Calculations on an O atom (bonded to 1 In and 2 Ga; 2.88 Å from the defect) at an O vacancy holding one H (charge -1; as H on metal; the missing O was bonded to 1 Ga and 3 Zn; nearest metals Zn at 1.8 Å, Zn at 1.9 Å, Zn at 2.0 Å, Ga at 3.0 Å and In at 3.3 Å) in amorphous form of InGaZnO<sub>4</sub> with r²SCAN (remark: not checked against measurements; a learned potential made the glass; it may ionize in a larger cell; metals trap two of the electrons, and in HSE06 such forms are almost never as stable as charge +1; without the cell's charged background, about 0.2 eV higher per unit of positive charge; with the core hole its sign may differ) yield an O 1s BE shift (initial state only) vs. mean O BE of the defect-free film of -0.20 eV and an initial-state oxygen 1s core-electron binding energy minus that of the same atom without the defect of 0.09 eV.